Calculated properties

* Mg2CdS2Se [Cmc21]: HSE median optical transition energy E$_{med}$ 7.506 eV
* monoclinic Al$_6$Ag$_5$ [C2/m], cadmium on the aluminum site (next to 2 Ag and 10 Al), 1 in 18: LDA D(E) averaged from about 0.4 eV below to about 0.4 eV above E$_F$ 0.312 states/eV per atom
* tetragonal Pd$_4$ScBa$_2$Sb$_3$ [P$\bar{4}$m2]: HSE formation enthalpy -1.0 eV/atom
* tetragonal HfCaLi$_2$F$_8$ [I$\bar{4}$], neutral interstitial hafnium, 24-atom cell, from the pure elements: vdW-DF (remark: doubtful: it includes the strain energy of another functional's geometry) E$_{form}$ 6.1 eV